| crystal | symmetry | theory | E_f [eV/atom] |
|---|---|---|---|
| Mg2Y2Cu2AsP3 | Cm | GGA-PBEsol | -0.90 |
| cubic MgScRuCu | F4̄3m | MACE-MPA-0 (machine-learned potential) | -0.24 |